First-principles data

| Crystal | System | observed | Functional | Harmonic mean of the directional hole effective masses [m_e] | Median ħω of optical transitions [eV] | Energy relative to the unstrained structure [meV per atom] | Shearing stress [GPa] |
|---|---|---|---|---|---|---|---|
| moissanite-6H (SiC) | under +2.25% shear between [1-100] and [11-20] | unstrained SiC (6H, P63mc): hole mass = 1 m_e (single overall value) | DFT-PBEsol | 0.681 | 7.180 | 3.096 | 4.231 |